First-principles data

| Formula | Functional | Remark | Energy of adsorbed oxygen [eV] |
|---|---|---|---|
| (0001) surface of osmium at 100 Pa and 100 °C | VASP (RPBE) | counted from water less hydrogen | 0.07 |